| Crystal | Space group | Case | Method | Result |
|---|---|---|---|---|
| Ag1 Ga1 Ni1 Sc1 | P-3m1 | - | HSE06 hybrid DFT | density of states N(E) averaged over approximately E_F ± 0.2 eV 0.346 states/eV per atom |
| Fe2 Ni1 Se4 | C2/m | -2.25% biaxial strain in the (001) plane, other dimensions held | DFT-LDA | density of states N(E) averaged over approximately E_F ± 0.2 eV 0.982 states/eV per atom; spin polarisation of the electronic states near the Fermi level -40.44 %; highest spin magnetic moment among all atomic sites 1.682 μB |
| Rh7Ag | Fm-3m | +2.4% biaxial strain in the (001) plane | optB86b-vdW | density of states N(E) averaged over approximately E_F ± 0.2 eV 1.651 states/eV per atom |
| CoCu3Al | I4mm | - | SCAN+rVV10 | density of states N(E) averaged over approximately E_F ± 0.2 eV 0.374 states/eV per atom; spin polarisation of the electronic states near the Fermi level -17.87 %; highest spin magnetic moment among all atomic sites 1.696 μB |
| Ni2 Si2 Ta1 | I4/mmm | - | r2SCAN meta-GGA | density of states N(E) averaged over approximately E_F ± 0.2 eV 0.449 states/eV per atom |
| Al2 As1 Ga1 In1 N3 | Pm | - | r2SCAN meta-GGA | density of states N(E) averaged over approximately E_F ± 0.2 eV 0.043 states/eV per atom |
| As2 Ge1 Pb1 | I-42d | on the lattice of CdGeAs2 | mBEEF | density of states N(E) averaged over approximately E_F ± 0.2 eV 0.361 states/eV per atom |
| PdIn | Pm-3m | +3% biaxial strain in the (111) plane | mTASK | density of states N(E) averaged over approximately E_F ± 0.2 eV 0.322 states/eV per atom |
| tungsten digermanide | I4/mmm | -2.4% biaxial strain in the (110) plane | GGA-PBEsol | density of states N(E) averaged over approximately E_F ± 0.2 eV 0.228 states/eV per atom; Fermi-surface average of v_F 4.581 10⁵ m/s; strain-induced change in total energy 28.20 meV/atom; mean in-plane stress σ_∥ (positive = tensile) -13.39 GPa |
| HfAgCuAl | F-43m | - | r2SCAN meta-GGA | density of states N(E) averaged over approximately E_F ± 0.2 eV 0.297 states/eV per atom; Fermi-surface average of v_F 7.941 10⁵ m/s; Voigt–Reuss–Hill shear modulus 37.83 GPa; aggregate Young's modulus Y (VRH) 104.1 GPa; single-crystal elastic constant C11 163.8 GPa; single-crystal elastic constant C12 127.9 GPa |
| Co2Pd2Ni3 | Cm | +1.5% shear strain between [010] and [100] | r2SCAN meta-GGA | density of states N(E) averaged over approximately E_F ± 0.2 eV 0.885 states/eV per atom; spin polarisation of the electronic states near the Fermi level -72.41 %; highest spin magnetic moment among all atomic sites 2.072 μB |
| Al1 Ir7 | Fm-3m | - | M06-SX | density of states N(E) averaged over approximately E_F ± 0.2 eV 0.538 states/eV per atom |
| Nb2 Ni1 V1 | Ama2 | +1.6% uniaxial strain along [010] | HSEsol+SOC | density of states N(E) averaged over approximately E_F ± 0.2 eV 0.702 states/eV per atom |
| Cu2 Pt3 | R-3m | at 5 GPa | r2SCAN meta-GGA | density of states N(E) averaged over approximately E_F ± 0.2 eV 0.743 states/eV per atom |
| Co1 Cu1 Ru1 Ta1 | Pmmm | - | SOGGA | density of states N(E) averaged over approximately E_F ± 0.2 eV 0.803 states/eV per atom; Fermi-surface average of v_F 2.487 10⁵ m/s; spin polarisation of the electronic states near the Fermi level -51.20 %; highest spin magnetic moment among all atomic sites 0.510 μB |
| Fe3 Mn1 N4 | P-43m | - | r2SCAN meta-GGA | density of states N(E) averaged over approximately E_F ± 0.2 eV 0.598 states/eV per atom; spin polarisation of the electronic states near the Fermi level -2.68 %; highest spin magnetic moment among all atomic sites 2.891 μB |
| Mo2 Nb4 W3 | P-3m1 | - | r2SCAN meta-GGA | density of states N(E) averaged over approximately E_F ± 0.2 eV 0.543 states/eV per atom |
| Au2 P2 Sr1 | I4/mmm | on the lattice of SrNi2P2 | HSE06 hybrid DFT | density of states N(E) averaged over approximately E_F ± 0.2 eV 0.317 states/eV per atom |
| As1 La1 Pd6 | P4/mmm | - | r2SCAN meta-GGA | density of states N(E) averaged over approximately E_F ± 0.2 eV 0.430 states/eV per atom; Voigt–Reuss–Hill shear modulus 24.66 GPa; aggregate Young's modulus Y (VRH) 69.70 GPa; single-crystal elastic constant C11 154.0 GPa; single-crystal elastic constant C12 111.6 GPa; single-crystal elastic constant C13 131.6 GPa |
| Pt1 Ta1 | Pm-3m | - | MS2 | density of states N(E) averaged over approximately E_F ± 0.2 eV 1.321 states/eV per atom; Fermi-surface average of v_F 4.609 10⁵ m/s |
| Al5 Co1 Gd1 | P4/mmm | - | r2SCAN meta-GGA | density of states N(E) averaged over approximately E_F ± 0.2 eV 0.260 states/eV per atom; spin polarisation of the electronic states near the Fermi level -0.58 %; highest spin magnetic moment among all atomic sites 6.828 μB |
| B2 TiIr | - | at 8 GPa | HSE06 hybrid DFT | density of states N(E) averaged over approximately E_F ± 0.2 eV 0.776 states/eV per atom |
| dititanium monoxide | P4_2/mnm | on the lattice of Zr2O | HISS | density of states N(E) averaged over approximately E_F ± 0.2 eV 0.609 states/eV per atom |
| Ag2 Al1 Cu1 Sc4 | R-3m | - | WC | density of states N(E) averaged over approximately E_F ± 0.2 eV 0.870 states/eV per atom |